Calculated properties

gaseous Fe(C6H6)(C4H6)⁻, doublet, anion of: (benzene)(butadiene)iron by r²SCAN-D4//ωB97X-D3(BJ) (remark: the ion is at best metastable) -> quartet–doublet electronic energy gap (E_Q − E_D) 0.60 eV